Computed values

Sm6OsO12 (#148) / DFT-r2SCAN / E_f -3.23 eV per atom
MgCu2 (#227) / DFT-PBEsol / E_f -0.13 eV per atom; vs experimental value: formation enthalpy = -33.55 kJ/mol, or -0.1159 eV/atom (298 K)
ScBe2B (#63) / DFT-r2SCAN / E_f -0.32 eV per atom
Co2AlSi2 (#156) / DFT-r2SCAN / E_f -0.48 eV per atom
YMgIn3SnN6 (#143) / DFT-r2SCAN / E_f -0.49 eV per atom
AcRhO3 (#62) / DFT-r2SCAN / E_f -2.36 eV per atom
MoRe3Si4 (R3) / DFT-r2SCAN / E_f -0.30 eV per atom
Fe2CoNi5 (#139) / DFT-r2SCAN / E_f -0.12 eV per atom
Ca2Tm5S8 (#139) / DFT-r2SCAN / E_f -2.34 eV per atom
Zn2SnSeSCl4 (#25) / r2SCAN+rVV10 / E_f -1.07 eV per atom
CsGeTe2 (#14) / r2SCAN+rVV10 / E_f -0.62 eV per atom
Sr5Ti2N6 (C2/c) / DFT-HSE06 / E_f -1.10 eV per atom
Sn8Ge (P1) / DFT-r2SCAN / E_f 0.07 eV per atom
Na2TiTeSe2 (#12) / r2SCAN+rVV10 / E_f -1.21 eV per atom
AlCrV2O8 (#2) / r2SCAN+U / E_f -2.56 eV per atom
CdHfN2 (#166) / r2SCANh / E_f -0.97 eV per atom
dialuminium titanium pentaoxide (#2) / DFT-HSE06 / E_f -3.15 eV per atom; vs experimental value: Al2TiO5 (Cmcm): formation enthalpy = -2607 kJ/mol (298 K)
Li2Al4Te7 (#5) / DFT-r2SCAN / E_f -0.74 eV per atom
Fe2CoRh (Fm-3m) / DFT-r2SCAN / E_f -0.20 eV per atom
Cs4CdBi2 (#166) / DFT-r2SCAN / E_f -0.53 eV per atom
AuInO2 (#166) / r2SCAN+rVV10 / E_f -1.20 eV per atom
Cu5GaTe4 (#121) / r2SCAN+rVV10 / E_f -0.01 eV per atom
Cs2KCuSiTe4 (#19) / DFT-r2SCAN / E_f -0.79 eV per atom
Pt3Ga2 (#167) / DFT-PBEsol / E_f -0.45 eV per atom
orthorhombic GeS (Pnma) / optB86b-vdW / E_f -0.32 eV per atom; vs experimental value: formation enthalpy = -69 kJ/mol (orthorhombic)
Ba3CaCe3ThAs8 (#166) / r2SCAN+rVV10 / E_f -1.49 eV per atom
magnesium diiodide (#72) / HSE06+D3 / E_f -1.10 eV per atom; vs experimental value: MgI2 (trigonal, P-3m1): formation enthalpy = -364 kJ/mol
CoMn3N4 (#12) / DFT-r2SCAN / E_f -0.39 eV per atom
Tl2ZnO2 (P3m1) / rev-vdW-DF2 / E_f -0.88 eV per atom
BaPr3Cu4 (#47) / r2SCAN+rVV10 / E_f -0.08 eV per atom
manganous fluoride (#62) / r2SCAN+U / E_f -2.94 eV per atom; vs experimental value: MnF2 (P42/mnm): formation enthalpy = -794.96 kJ/mol, or -2.7464 eV/atom (298 K)
LiInGe3 (#82) / r2SCAN+rVV10 / E_f -0.12 eV per atom